DFT results

formula; symmetry; theory; remark; highest-frequency Γ mode without LO–TO splitting [cm⁻¹]
Al1 In2 P1 Sb2; #119; PET-OMAD-S (machine-learned potential); without LO-TO splitting; 321
Al3 In3 N1 Sb5; #6; PET-OMAD-S (machine-learned potential); without LO-TO splitting; 637